Calculated properties

compound & space group & case & functional & remark & ²⁹Si isotropic hyperfine coupling constant [MHz] & ²⁹Si anisotropic hyperfine parameter b (with A∥ = a + 2b) [MHz] \\
\hline
diamond cubic Si & - & Ga_Si-Te_Si complex, charge 0, spin 1/2, about C3v symmetry, nucleus: Si with 4 Si at 2.35 to 2.36 Å, 5.77 Å from the atom with the most spin, mean of 3 alike & PBEsol on HSE06 geometries & the cell is far too small for this state; sensitive to the k-mesh; the isotropic part lacks core polarization & -23.1 & -0.17 \\
4H-SiC & P6₃mc & Si_C-Ti_Si complex, 4H polytype, charge +3, spin 1/2, on the quasi-cubic site of C and the quasi-cubic site of Si, about Cs symmetry, nucleus: Si with 3 C at 1.87 to 1.91 Å, 2.65 Å from the atom with the most spin, mean of 2 alike & PBEsol on HSE06 geometries & the ground state is unsure; the isotropic part lacks core polarization & -50.3 & -12.9 \\